Simulation summary

Within SevenNet-l3i5 (machine-learned potential), the Se_F defect in GaTlK2F6 (space group #148) (1/18 substitution) is found to have a substitution energy of 4.39 eV.
The Mn_Ca defect in orthorhombic CaGe2O5 (1/4 substitution) was studied in PBEsol, where its substitution energy equals 4.72 eV.